Computed values

Calculations on ordered Mg0.5Cd0.5O in R-3m, #166 (+2% biaxial strain in the (0001) plane, other dimensions held) with r²SCAN yield a computed smallest direct gap of 2.294 eV.

Calculations on ordered Mg0.25Cd0.25Zn0.5S in P-42m, #111 (+2% biaxial strain in the (001) plane) with mBEEF yield a volume of 22.3 Å³/atom.

With PBEsol, we obtain for YRuCoB2 in I-4m2 a density of states within about 0.4 eV of the Fermi level of 0.424 states/eV per atom and a highest zone-centre vibration of the computed cell of 713.9 cm⁻¹.

Calculations on MgTl2Se4 (magnesium thallium selenide) in P-42m, #111 with PBEsol yield a shear modulus (Hill average) of 13.99 GPa, a Young's modulus (Hill average) of 36.12 GPa, an elastic constant C11 of 42.75 GPa, an elastic constant C12 of 27.37 GPa and an elastic constant C13 of 22.30 GPa.

With PBEsol, we obtain for the Ti-Nb-Al compound TiNbAl6 in Cmmm, #65 a volume of 15.6 Å³/atom.

Calculations on Cd3Hg2Se2Te3 in R3m with HLE16 (remark: doubtful: the gap is so narrow that the bands may be inverted) yield a mean electron mass of 0.06 m_e.

Calculations on the Cu-Ag-Zn compound Cu2AgZn in Pm, #6 with HSE06 yield a density of states within about 0.2 eV of the Fermi level of 0.212 states/eV per atom.

Calculations on ordered Hf0.75Zr0.25O2 in P2/m, #10 with PET-OMat-S (machine-learned potential) (remark: without LO-TO splitting) yield a top optical phonon of 768 cm-1.

Calculations on CsLaTl2I6 (cesium lanthanum thallium iodide) in R3, #146 (on the lattice of RbLaTl2I6) with r²SCAN yield a lowest optical phonon at the zone centre (negative if imaginary) of 20.98 cm⁻¹.

With HSE06, we obtain for the Sr-Zr-Pt compound SrZrPt2 in P4/mmm, #123 an energy of formation of -1.01 eV/atom.

Calculations on the Ta-Cu-In compound Ta2Cu2In in I4/mmm, #139 with vdW-DF-cx (remark: doubtful: it includes the strain energy of another functional's geometry) yield an energy of formation of 0.18 eV/atom.

Calculations on Sn4SiGe3 in Cm (-0.5% uniaxial strain along [001]) with SevenNet-0+D3(BJ) (machine-learned potential) yield a lowest optical phonon at the zone centre (negative if imaginary) of 41.53 cm⁻¹.

With PBEsol+SOC, we obtain for ordered Zn0.75Mg0.25 in P6_3/mmc, #194 a density of states within about 0.2 eV of the Fermi level of 0.241 states/eV per atom.

Calculations on HfZr2CN2 in Immm, #71 with PBEsol yield a phonon-limited resistivity at 300 K of 11.7 μΩ cm.

With HSE06, we obtain for orthorhombic Cd2SnO4 a computed band gap of 2.06 eV.

With r²SCAN, we obtain for Ca2CoO3 (calcium cobalt oxide) in P-3m1, #164 (on the lattice of Ca2MnO3) (remark: doubtful: the run may have ended in a false, metastable or unconverged electronic or spin state) a lowest optical phonon at the zone centre (negative if imaginary) of 113.4 cm⁻¹.